First-principles data

| formula | symmetry | system | method | remark | result |
|---|---|---|---|---|---|
| orthorhombic MgMoO6Te | P21212 | two-dimensional crystal, 2L | r2SCAN+rVV10 | - | average electron effective mass 1.15 m0 |
| monoclinic Ag6Au2Mn (001) | C2/m | slab thickness = 6.0 Å | EV93 | doubtful | electronic density of states near the Fermi level (within about 0.2 eV) 0.416 states/eV per atom; spin polarization near the Fermi level -27.79 % |
| K3LaF6 | C2/m | (010) surface, 10.0 Å film | HSE06 hybrid DFT | - | computed band gap 7.08 eV |
| monoclinic BaO5Sr4 (010) | C2/m | slab thickness = 5.5 Å | r2SCAN+D4 | - | VBM depth below vacuum 2.85 eV |
| rhombohedral Ge13Si3 | R3m | - | B1WC | - | computed largest spacing between adjacent energy levels near the Fermi level 1.055 eV; computed energy gap between occupied and unoccupied states 1.055 eV |
| YIrSi3 | I4mm | (100) surface, 8.3 Å film | MS-PBEl | - | workfunction 4.16 eV |
| monoclinic Fe11Si | C2/m | Co at the Fe position (Co_Fe) (site 1 of 5), site fraction 1/33 | HSE06 hybrid DFT | - | electronic density of states near the Fermi level (within about 0.4 eV) 0.381 states/eV per atom; spin polarization near the Fermi level -37.37 %; net spin magnetisation per cell 91.06 Bohr magnetons; maximum site-projected spin moment 3.064 Bohr magnetons |
| HfPtSi | Pnma | Ge substituting for Si, 1 in 8 | optB88-vdW | doubtful: it includes the strain energy of another functional's geometry | substitution energy 0.62 eV |
| rhombohedral Rh3Te8 | R-3 | I at the Te position (I_Te) (4-fold site), site fraction 1/24 | TPSS | - | electronic density of states near the Fermi level (within about 0.4 eV) 0.337 states/eV per atom |
| monoclinic Co8Fe2Ni5Pd | Cm | - | GGA-PBEsol | - | magnetic moment per atom 1.34 μ_B/atom |
| orthorhombic AlIn2Ir2NiTi3 (010) | Amm2 | slab thickness = 19.0 Å | r2SCAN-L | doubtful: it includes the strain energy of another functional's geometry | surface energy 1.71 J/m^2 |
| FeIn2S4 | I-42m | (101) surface, 4.9 Å film | HSE06 hybrid DFT | - | maximum site-projected spin moment 3.392 Bohr magnetons |
| orthorhombic EuH2 (001) | Pnma | slab thickness = 10.4 Å | GGA-PBEsol | - | slab thickness between the outermost nuclei 8.877 angstrom; shortest interatomic contact 2.272 angstrom |
| Hf4VC5 | I4/mmm | (001) surface, 11.2 Å film | HSE06 hybrid DFT | - | workfunction 3.95 eV |
| orthorhombic CoPdTi2 | Cmmm | - | HSE12 | - | electronic density of states near the Fermi level (within about 0.4 eV) 0.618 states/eV per atom |
| KAgO2 | Pmmm | - | HSEsol | - | computed largest spacing between adjacent energy levels near the Fermi level 2.200 eV; computed energy gap between occupied and unoccupied states 2.200 eV |